Simulation summary

Task: estimate the r²SCAN+rVV10//rev-vdW-DF2 result for CH2CHCCH2O adsorbed on the Ru(10-15) surface (remark: the same calculation in rev-vdW-DF2 missed its lab check).
Answer: ΔE_form with CH4, H2O and H2 gases as the energy reference 2.87 eV

Q: What does DFT-r2SCAN give for a Ga atom (bonded to 4 O at 1.81 to 1.86 Å) in amorphous InGaZnO4 (cooled at 270 K/ps) (defect-free, quenched sample 8) (remark: such values missed their lab check; a learned potential made the glass)?
A: The NQCC C_Q for Ga-71 is -13.2 MHz and the asymmetry parameter of the nuclear quadrupole interaction is 0.78.

Q: What does HSE06 on r²SCAN geometries give for an O atom (bonded to 1 Ga and 3 Zn; 2.67 Å from the defect) at an O vacancy (charge +2; the missing O was bonded to 1 In and 3 Zn; nearest metals Zn at 2.4 Å, Zn at 2.4 Å, Zn at 2.4 Å, In at 2.6 Å and Zn at 3.1 Å) in amorphous In-Ga-Zn oxide (In:Ga:Zn = 1:1:4) (remark: such values missed their lab check; a learned potential made the glass; includes a lasting rearrangement of the glass)?
A: The ¹⁷O C_Q is 1.66 MHz.

Task: estimate the optB88-vdW on rev-vdW-DF2 geometries result for an ordered monolayer of the carboxylic acid C12H24O2 (R-COOH → RCOO* + ½ H2, R = undecyl) on pristine (110) facet of W (4.04 molecules per nm², 2 per cell) (remark: not checked against measurements).
Answer: monolayer formation energy per molecule from the uncoated substrate and the vapor (negative values favorable) -3.39 eV

Task: estimate the RPBE on r²SCAN+rVV10 geometries result for single Ti atom on suspended 1H-MoS2 monolayer with a 21.8° 5-7 tilt grain boundary having Mo-Mo bonds (remark: the same calculation in r2SCAN+rVV10 missed its lab check).
Answer: binding energy at the global-minimum site with respect to the free atom, positive if bound 5.25 eV, saddle-point energy for passing through, measured from the free-atom limit -4.08 eV, energy of the most strongly bound site measured from the adatom state on the pristine sheet -3.17 eV and energy of the penetration transition state referenced to the adatom on the pristine sheet -2.00 eV

Q: What does r²SCAN ΔSCF on r²SCAN+rVV10 geometries give for a B atom (in B2H5; bonded to 4 H and B) of the adsorbed product of the step Si-H* + B2H6 → Si-B2H5* + H2 on Si(100)-(2×1), with one H on each dimer atom (coverage 0.85 per nm²) (remark: its lab check passed, but had no case like this; the product may have lower forms; less sure, as electrons probably drifted into a level that the hole pulls down)?
A: The B 1s binding energy (referenced to the vacuum level of the adsorbate-free surface, calibrated to one measured line) is 194.74 eV.

Q: What does transition-state theory on r²SCAN+rVV10 give for the reaction Ru(EtCp)(NC4H4) → Ru(NC4H4)* + EtCp* (Ru(EtCp)(NC4H4) = (ethylcyclopentadienyl)(pyrrolyl)ruthenium) on hydroxylated (-111) surface of monoclinic ZrO2, with 4.5 bridging OH groups per nm² (1.33 nm² cell, gas at 10 Pa) (remark: this method missed its lab check on sticking probabilities; the product can fall back, so it assumes a further step that takes 1 s; with estimated vibrations)?
A: The log10 of the net turnover frequency in s⁻¹ at 150 °C, neglecting competing reactions is -31.2, the log10 of the net turnover frequency in s⁻¹ at 250 °C, neglecting competing reactions is -25.2, the log10 of the net turnover frequency in s⁻¹ at 350 °C, neglecting competing reactions is -22.9 and the log10 of the net turnover frequency in s⁻¹ at 450 °C, neglecting competing reactions is -21.6.

Task: estimate the HSE06 on r²SCAN geometries result for an O atom (bonded to 2 Ga and 1 Zn; 3.00 Å from the defect) at an O vacancy (charge 0; the missing O was bonded to 3 Ga; nearest metals Ga at 1.5 Å, Ga at 1.7 Å, Ga at 2.7 Å, Zn at 3.1 Å and Zn at 3.2 Å) in a-GaZnO (Ga:Zn = 1:1) (remark: such values missed their lab check; a learned potential made the glass).
Answer: ¹⁷O C_Q 4.84 MHz